{"compound": "CdZn₃S₂Te₂", "space_group": "P4̄m2", "system": "+1.6% (001) biaxial strain", "method": "GGA-PBE", "relative change in the (001) interplanar spacing [%]": -1.920}
{"compound": "Cd₂ZnSe₃", "space_group": "I4̄m2", "system": "-1% (001) biaxial strain", "method": "GGA-PBE", "relative change in the (001) interplanar spacing [%]": 1.266}
{"compound": "CuBiOTe", "space_group": "P4/nmm", "system": "-0.5% (001) biaxial strain", "method": "GGA-PBE", "relative change in the (001) interplanar spacing [%]": 0.542}
{"compound": "NaMgSb", "space_group": "P4/nmm", "system": "-2.4% (001) biaxial strain", "method": "GGA-PBE", "relative change in the (001) interplanar spacing [%]": 1.396}
{"compound": "NaKNiF₄", "space_group": "I4mm", "system": "+1.2% (001) biaxial strain", "method": "GGA-PBEsol", "relative change in the (001) interplanar spacing [%]": -0.723}
{"compound": "chalcopyrite CGSe", "system": "+1.2% (001) biaxial strain", "method": "r²SCAN", "relative change in the (001) interplanar spacing [%]": -1.399}
{"compound": "BaSrRuO₄", "space_group": "I4mm", "system": "-3% (001) biaxial strain", "method": "GGA-PBEsol", "relative change in the (001) interplanar spacing [%]": 2.021}
{"compound": "CoAgAl₂", "space_group": "P4/mmm", "system": "-3.6% (001) biaxial strain", "method": "GGA-PBEsol", "relative change in the (001) interplanar spacing [%]": 5.907}